Calculated properties

DFT (PBEsol) gives monoclinic RbAgInCl6 in C2, monoclinic a Debye temperature from elastic wave velocities of 142.7 K. r²SCAN+SOC gives the (101) tetragonal PtIn2 surface in I4/mcm, tetragonal (d_slab = 10.6 Å) a calculated energy band gap of 0.00 eV. hybrid DFT (HSE06) predicts that the (100) tetragonal CsNaPo surface in P4/nmm, tetragonal (d_slab = 8.0 Å) has a mean distance to the closest neighbouring atom of 3.356 angstrom, a geometric slab thickness excluding atomic radii of 5.346 angstrom and a min. internuclear distance of 3.053 angstrom. r²SCAN+SOC predicts that cubic IrGe2 in Fm-3m, cubic has an average DOS within approximately ±0.2 eV of the Fermi level of 0.425 states/eV per atom and a mean carrier speed at the Fermi energy of 6.417 10⁵ m/s. HSE03 gives monoclinic Ag11AuSn4 in Pm, monoclinic (pair in the far arrangement) (remark: doubtful) an average DOS within approximately ±0.4 eV of the Fermi level of 0.258 states/eV per atom. hybrid DFT (HSE06) gives the W_Mn defect (next to 3 Hf, 6 Mn and 3 Ti) in trigonal HfTi2Mn8Zn in P3m1, trigonal (doped with 12.5% tungsten) an average DOS within approximately ±0.4 eV of the Fermi level of 0.659 states/eV per atom. EV93 predicts that a two-dimensional (2D) nanosheet of orthorhombic ScSeCl in Pmmn, orthorhombic (N = 3 layers) has an ionization potential of 5.85 eV. DFT-LDA gives a two-dimensional (2D) nanosheet of orthorhombic ordered WSe0.5Te1.5 in Pmc21, orthorhombic (1-layer slab) (remark: doubtful) a conduction band minimum below the vacuum level of 3.61 eV. DFT (r2SCAN) gives the (010) surface of β-B2O3 in Cmc21 (4.6 Å film) an ionization potential of 8.13 eV. HSE12 predicts that the (100) tetragonal CuIn2PSe2 surface in I-4m2, tetragonal (d_slab = 10.3 Å) (remark: doubtful) has a calculated energy band gap of 0.79 eV. DFT-LDA gives the Cl_S defect (3-fold site) in rhombohedral KMo6S8 in R-3, rhombohedral (substituted fraction x = 1/16) an average DOS within approximately ±0.4 eV of the Fermi level of 0.561 states/eV per atom. PET-OMat-S (machine-learned potential) predicts that the (110) CsCl-type GdCu surface (d_slab = 12.2 Å) has a specific surface energy of 0.71 J m-2. DFT (r2SCAN) gives B substituting for C in Sc8C3Se3O in R-3m (1 in 6) an a-axis lattice constant of 6.925 angstrom, a unit cell dimension c of 18.16 angstrom, an average bond length at the dopant site (6 nearest neighbors) of 2.354 angstrom and an atomic volume change ΔΩ/Ω0 of 1.224 %. DFT (r2SCAN) gives the Sb_Te defect (site 2 of 2) in orthorhombic ordered Cd0.5Zn0.5S0.25Te0.75 in Amm2, orthorhombic (substituted fraction x = 1/12) a calculated widest band gap in the vicinity of the Fermi level of 0.360 eV and a calculated HOMO-LUMO gap of 0.000 eV. MS1 predicts that Ag5Ga4 in I4/mmm (remark: doubtful: it includes the strain energy of another functional's geometry) has a formation energy of 0.02 eV atom⁻¹. PET-OMat-S (machine-learned potential) gives rhombohedral Ag2Cu2In in R-3m, rhombohedral a lowest optical phonon frequency at Γ (imaginary shown as negative) of 33.27 cm-1.